Computed values

We ran DFT-r2SCAN on TaZrCN (R-3m) and found that its volume is 12 Å³ per atom.